At the harmonic transition-state theory on optB88-vdW//rev-vdW-DF2 level, ZnCl* → Zn* + Cl* on Co(0001) (remark: the same calculation in rev-vdW-DF2 missed its lab check on barriers; no saddle was found on the path) shows a 200 °C forward rate constant, log10(k/s⁻¹) of 11.4, a 300 °C forward rate constant, log10(k/s⁻¹) of 11.7, a 400 °C forward rate constant, log10(k/s⁻¹) of 11.9 and a log10 of the reverse rate constant in s⁻¹ at 300 °C, per site at unit coverages of 10.0.

At the harmonic transition-state theory on rev-vdW-DF2 level, the reaction C2H2* → 2 CH* on Mo/Si-terminated tetragonal MoSi2(110) (remark: this method missed its lab check on barriers) shows a 200 °C forward rate constant, log10(k/s⁻¹) of -3.4, a 300 °C forward rate constant, log10(k/s⁻¹) of -0.4, a 400 °C forward rate constant, log10(k/s⁻¹) of 1.6, a log10 of the reverse rate constant in s⁻¹ at 300 °C, per site at unit coverages of -8.0 and a log10 of the reactive uptake coefficient per gas-surface collision at T = 300 °C of 0.0.

According to harmonic transition-state theory on RPBE//rev-vdW-DF2, decomposition of surface-bound Ir(cyclo-CCHCHCHCH)(CH2CHCHCH2) to adsorbed Ir(CH2CHCHCH2) and adsorbed cyclo-CCHCHCHCH on iridium (111) (remark: the saddle has no imaginary mode on a rigid slab) has a 200 °C forward rate constant, log10(k/s⁻¹) of 3.2, a 300 °C forward rate constant, log10(k/s⁻¹) of 5.0, a 400 °C forward rate constant, log10(k/s⁻¹) of 6.3 and a log10 of the reverse rate constant in s⁻¹ at 300 °C, per site at unit coverages of 5.6.

At the harmonic transition-state theory on r2SCAN+rVV10//rev-vdW-DF2 level, the reaction Al(CH3CH(CH2)CH3)2(acac)* → Al(CH3CH(CH2)CH3)(acac)* + CH3CH(CH2)CH3* on Al-terminated θ-CuAl2(001) (acac: acetylacetonate) (remark: the same calculation in rev-vdW-DF2 missed its lab check on barriers; the saddle has no imaginary mode on a rigid slab) shows a 200 °C forward rate constant, log10(k/s⁻¹) of 8.4, a 300 °C forward rate constant, log10(k/s⁻¹) of 9.2, a 400 °C forward rate constant, log10(k/s⁻¹) of 9.8, a log10 of the reverse rate constant in s⁻¹ at 300 °C, per site at unit coverages of 4.7 and a log10 of the reactive uptake coefficient per gas-surface collision at T = 300 °C of 0.0.

According to harmonic transition-state theory on rev-vdW-DF2, the reaction Mo(C6H6)2* → Mo(cyclo[CCHCHCHCHCH])(C6H6)* + H* on Mo(110) precovered with 1.1 C6H6 per nm² (cell cross-section 1.75 nm^2) (remark: this method missed its lab check on clean surfaces' barriers; may be too fast, as any rise to the separated fragments isn't counted) has a 200 °C forward rate constant, log10(k/s⁻¹) of 6.5, a 300 °C forward rate constant, log10(k/s⁻¹) of 7.6 and a 400 °C forward rate constant, log10(k/s⁻¹) of 8.4.

According to harmonic transition-state theory on r2SCAN+rVV10//rev-vdW-DF2, the reaction Al(C2H5)(EtCp)* → Al(EtCp)* + C2H5* on Al/Ni-terminated NiAl(110) (remark: the same calculation in rev-vdW-DF2 missed its lab check on barriers) has a 200 °C forward rate constant, log10(k/s⁻¹) of 10.0, a 300 °C forward rate constant, log10(k/s⁻¹) of 10.4, a 400 °C forward rate constant, log10(k/s⁻¹) of 10.6 and a log10 of the reverse rate constant in s⁻¹ at 300 °C, per site at unit coverages of 8.9.

According to harmonic transition-state theory on optB88-vdW//rev-vdW-DF2, the reaction HCHO* → CH2* + O* on Mo/N-terminated β-Mo2N(001) (remark: the same calculation in rev-vdW-DF2 missed its lab check on barriers) has a 200 °C forward rate constant, log10(k/s⁻¹) of 3.3, a 300 °C forward rate constant, log10(k/s⁻¹) of 5.0, a 400 °C forward rate constant, log10(k/s⁻¹) of 6.3, a log10 of the reverse rate constant in s⁻¹ at 300 °C, per site at unit coverages of -0.4 and a log10 of the reactive uptake coefficient per gas-surface collision at T = 300 °C of 0.0.

At the harmonic transition-state theory on optB88-vdW//rev-vdW-DF2 level, CC(O)O* → CO2* + C* on Rh(211) (remark: the same calculation in rev-vdW-DF2 missed its lab check on barriers) shows a 200 °C forward rate constant, log10(k/s⁻¹) of 4.9, a 300 °C forward rate constant, log10(k/s⁻¹) of 6.5, a 400 °C forward rate constant, log10(k/s⁻¹) of 7.7 and a log10 of the reverse rate constant in s⁻¹ at 300 °C, per site at unit coverages of 4.3.

According to harmonic transition-state theory on rev-vdW-DF2, the reaction Co(CO)* → Co* + CO* on Si-terminated CoSi2(111) precovered with 16.1 Si per nm² (cell cross-section 1.12 nm^2) (remark: this method missed its lab check on clean surfaces' barriers; the saddle has no imaginary mode on a rigid slab) has a 200 °C forward rate constant, log10(k/s⁻¹) of -5.7, a 300 °C forward rate constant, log10(k/s⁻¹) of -2.5, a 400 °C forward rate constant, log10(k/s⁻¹) of -0.2 and a log10 of the reverse rate constant in s⁻¹ at 300 °C, per site at unit coverages of 12.5.

According to harmonic transition-state theory on RPBE//rev-vdW-DF2, the Al(CH2CHCH2)(CH3)* fragmentation step giving Al(CH3)* + CH2CHCH2* on a CoAl(110) slab with an Al/Co mixed termination has a 200 °C forward rate constant, log10(k/s⁻¹) of 11.5, a 300 °C forward rate constant, log10(k/s⁻¹) of 11.8, a 400 °C forward rate constant, log10(k/s⁻¹) of 12.0 and a log10 of the reverse rate constant in s⁻¹ at 300 °C, per site at unit coverages of 8.2.

At the harmonic transition-state theory on RPBE//rev-vdW-DF2 level, TiH(NH2)F* → Ti(NH2)F* + H* on N/Ti-terminated TiN(100) shows a 200 °C forward rate constant, log10(k/s⁻¹) of 0.8, a 300 °C forward rate constant, log10(k/s⁻¹) of 3.0, a 400 °C forward rate constant, log10(k/s⁻¹) of 4.5 and a log10 of the reverse rate constant in s⁻¹ at 300 °C, per site at unit coverages of 9.4.

According to harmonic transition-state theory on rev-vdW-DF2, scission of chemisorbed SiClI into adsorbed SiI and adsorbed Cl on CsCl-type RuSi(110) with Ru/Si termination (remark: this method missed its lab check on barriers) has a 200 °C forward rate constant, log10(k/s⁻¹) of 7.0, a 300 °C forward rate constant, log10(k/s⁻¹) of 7.9, a 400 °C forward rate constant, log10(k/s⁻¹) of 8.6 and a log10 of the reverse rate constant in s⁻¹ at 300 °C, per site at unit coverages of 11.1.

According to harmonic transition-state theory on r2SCAN+rVV10//rev-vdW-DF2, dissociation of adsorbed CH3C into CH2C* and H* on Al-terminated Al3Ti(110) (remark: the same calculation in rev-vdW-DF2 missed its lab check on barriers) has a 200 °C forward rate constant, log10(k/s⁻¹) of 6.8, a 300 °C forward rate constant, log10(k/s⁻¹) of 7.8, a 400 °C forward rate constant, log10(k/s⁻¹) of 8.5 and a log10 of the reverse rate constant in s⁻¹ at 300 °C, per site at unit coverages of 9.3.

At the harmonic transition-state theory on optB88-vdW//rev-vdW-DF2 level, dissociation of adsorbed PH3 into PH2* and H* on Si-terminated NiSi2(111) (remark: the same calculation in rev-vdW-DF2 missed its lab check on barriers) shows a 200 °C forward rate constant, log10(k/s⁻¹) of 9.6, a 300 °C forward rate constant, log10(k/s⁻¹) of 10.1, a 400 °C forward rate constant, log10(k/s⁻¹) of 10.4, a log10 of the reverse rate constant in s⁻¹ at 300 °C, per site at unit coverages of 3.7 and a log10 of the reactive uptake coefficient per gas-surface collision at T = 300 °C of -2.5.

At the harmonic transition-state theory on rev-vdW-DF2 level, CH2CO* → CH2C* + O* on Cu(111) (remark: this method missed its lab check on barriers) shows a 200 °C forward rate constant, log10(k/s⁻¹) of -2.1, a 300 °C forward rate constant, log10(k/s⁻¹) of 0.3, a 400 °C forward rate constant, log10(k/s⁻¹) of 1.9, a log10 of the reverse rate constant in s⁻¹ at 300 °C, per site at unit coverages of 6.2 and a log10 of the reactive uptake coefficient per gas-surface collision at T = 300 °C of -12.3.

According to harmonic transition-state theory on optB88-vdW//rev-vdW-DF2, the dissociation of adsorbed C2H4 into 2 adsorbed CH2 on Si-terminated IrSi(011) (lattice parameters b < a < c) (remark: the same calculation in rev-vdW-DF2 missed its lab check on barriers) has a 200 °C forward rate constant, log10(k/s⁻¹) of -2.9, a 300 °C forward rate constant, log10(k/s⁻¹) of -0.1, a 400 °C forward rate constant, log10(k/s⁻¹) of 1.8, a log10 of the reverse rate constant in s⁻¹ at 300 °C, per site at unit coverages of 3.1 and a log10 of the reactive uptake coefficient per gas-surface collision at T = 300 °C of -8.2.

According to harmonic transition-state theory on r2SCAN+rVV10//rev-vdW-DF2, the surface reaction WO(C2H4)F3_ads → WOF3_ads + C2H4_ads over W(110) (remark: the same calculation in rev-vdW-DF2 missed its lab check on barriers) has a 200 °C forward rate constant, log10(k/s⁻¹) of 9.3, a 300 °C forward rate constant, log10(k/s⁻¹) of 10.0, a 400 °C forward rate constant, log10(k/s⁻¹) of 10.5 and a log10 of the reverse rate constant in s⁻¹ at 300 °C, per site at unit coverages of 2.1.

According to harmonic transition-state theory on rev-vdW-DF2, the reaction Ru(C2H5)Cp(CO)2* + H* → RuCp(CO)2* + C2H6* on Ru(0001) precovered with 10.1 H per nm² (cell cross-section 1.59 nm^2) (remark: this method missed its lab check on clean surfaces' barriers; the barrier may be too high, as the path starts above the reactants' lowest state; the search may have missed a lower arrangement of the layer; may be too fast, as any rise to the separated fragments isn't counted) has a 200 °C forward rate constant per site at unit coverages, log10(k/s⁻¹) of 1.2, a 300 °C forward rate constant per site at unit coverages, log10(k/s⁻¹) of 3.3 and a 400 °C forward rate constant per site at unit coverages, log10(k/s⁻¹) of 4.8.

According to harmonic transition-state theory on RPBE//rev-vdW-DF2, the reaction (CH3)3CNH* → (CH3)3CN* + H* on Si-terminated TaSi2(10-12) has a 200 °C forward rate constant, log10(k/s⁻¹) of 2.1, a 300 °C forward rate constant, log10(k/s⁻¹) of 4.1, a 400 °C forward rate constant, log10(k/s⁻¹) of 5.5 and a log10 of the reverse rate constant in s⁻¹ at 300 °C, per site at unit coverages of 6.7.

At the harmonic transition-state theory on rev-vdW-DF2 level, the reaction CHCC* → CCC* + H* on Si-terminated ZrSi2(021) (axes c < a < b) (remark: this method missed its lab check on barriers) shows a 200 °C forward rate constant, log10(k/s⁻¹) of -0.7, a 300 °C forward rate constant, log10(k/s⁻¹) of 1.7, a 400 °C forward rate constant, log10(k/s⁻¹) of 3.4 and a log10 of the reverse rate constant in s⁻¹ at 300 °C, per site at unit coverages of 4.6.

At the harmonic transition-state theory on rev-vdW-DF2 level, the reaction ScBr3* + H* → ScBr2* + HBr* on the Al/Sc-terminated Al3Sc(111) surface (remark: this method missed its lab check on barriers; no saddle, and the path may rise further) shows a 200 °C forward rate constant per site at unit coverages, log10(k/s⁻¹) of -13.0, a 300 °C forward rate constant per site at unit coverages, log10(k/s⁻¹) of -8.1 and a 400 °C forward rate constant per site at unit coverages, log10(k/s⁻¹) of -4.7.

According to harmonic transition-state theory on r2SCAN+rVV10//rev-vdW-DF2, *SiBr2Cl2 → *SiBr2Cl + *Cl on t-WSi2(112) (tetragonal phase, Si-terminated) (remark: the same calculation in rev-vdW-DF2 missed its lab check on barriers; a lower path, on which other bonds change too, may exist) has a 200 °C forward rate constant, log10(k/s⁻¹) of 4.2, a 300 °C forward rate constant, log10(k/s⁻¹) of 5.9, a 400 °C forward rate constant, log10(k/s⁻¹) of 7.0, a log10 of the reverse rate constant in s⁻¹ at 300 °C, per site at unit coverages of -9.3 and a log10 of the reactive uptake coefficient per gas-surface collision at T = 300 °C of -7.1.

According to harmonic transition-state theory on optB88-vdW//rev-vdW-DF2, dissociation of adsorbed SiBrI into SiI* and Br* on Si-terminated Mo3Si(110) (remark: the same calculation in rev-vdW-DF2 missed its lab check on barriers) has a 200 °C forward rate constant, log10(k/s⁻¹) of 9.2, a 300 °C forward rate constant, log10(k/s⁻¹) of 9.9, a 400 °C forward rate constant, log10(k/s⁻¹) of 10.3 and a log10 of the reverse rate constant in s⁻¹ at 300 °C, per site at unit coverages of 10.1.

At the harmonic transition-state theory on r2SCAN+rVV10//rev-vdW-DF2 level, the reaction NH* + O* → OH* + N* on Ni(111) (remark: the same calculation in rev-vdW-DF2 missed its lab check on barriers) shows a 200 °C forward rate constant per site at unit coverages, log10(k/s⁻¹) of -2.2, a 300 °C forward rate constant per site at unit coverages, log10(k/s⁻¹) of 0.5, a 400 °C forward rate constant per site at unit coverages, log10(k/s⁻¹) of 2.4 and a log10 of the reverse rate constant in s⁻¹ at 300 °C, per site at unit coverages of 3.6.